Computed values

Na3Ag2F4Br (Cm); r2SCAN; avg. distance from Ag to its 6 NNs 2.560 Å; avg. distance from Na to its 6 NNs 2.532 Å